Simulation summary

Within r2SCAN ΔSCF on r2SCAN+rVV10 geometries, a Si atom (bonded to 2 H and 2 I, and to 4 W of the surface) of intact adsorbed SiH2I2 on bare W(110) slab (coverage = 0.88/nm2) (remark: not checked against measurements; at best metastable, as a reacted form is lower) is found to have a work-function-corrected Si 2p3/2 BE shift (adsorbate-free surface Φ added) relative to Si coordinated by 2 H and 2 I in gas-phase SiH$_{2}$I$_{2}$ of -2.78 eV, a ΔE$_{B}$(Si 2p3/2), initial-state part (vs. Si bound to 2 H and 2 I in gas-phase SiH$_{2}$I$_{2}$, adsorbate-free surface WF added) of 0.46 eV and a final-state (screening) part of the Si 2p3/2 shift (relative to Si bonded to 2 H and 2 I in gaseous SiH2I2, after adding the adsorbate-free surface's work function) of -3.24 eV.
Within HSE06 ΔSCF on r2SCAN+rVV10 geometries, a surface Hf atom (bonded to 6 O, and to O of the adsorbate; 1.1 Å below the adsorbate-free surface's top heavy atom) beside intact adsorbed HCOOH on HfO$_{2}$(001) (monoclinic, hydroxylated, bridging OH at 7.6 nm⁻²) (coverage = 0.95/nm2) (remark: its lab check passed, but had no case like this; its calibration, in a metal, may not carry over; at best metastable, as a reacted form is lower; less sure for a transition metal in a compound) is found to have a Hf 4f7/2 binding energy (referenced to the vacuum level of the adsorbate-free surface, calibrated to one measured line) of 21.49 eV.
An O atom (bonded to 1 In and 2 Ga; 2.75 Å from the defect) at interstitial H (charge -1; as a hydroxyl; nearest metals Ga at 2.4 Å, In at 2.6 Å, Ga at 2.7 Å, Ga at 2.8 Å and Ga at 3.1 Å) in amorphous In-Ga mixed oxide with a molar In-to-Ga ratio of 1:2 was studied in r2SCAN (remark: such values missed their lab check; a learned potential made the glass; metals trap two of the electrons, and in HSE06 such forms are almost never as stable as charge +1; includes a lasting rearrangement of the glass), where its nuclear quadrupole coupling constant C_Q of ¹⁷O equals 5.18 MHz and its EFG asymmetry parameter η equals 0.26.
Within r2SCAN with HSE06 band edges, the point defect Cl$_\text{i}$ in InAl$_{3}$As$_{4}$ (P-43m) (ordered structure, atoms exchanged with the bulk elements) (remark: a lower state may be missing; not checked against measurements) is found to have a formation energy for E$_{F}$ in the middle of the band gap of 1.25 eV and a stable charge state q at midgap E$_{F}$ of -1 e.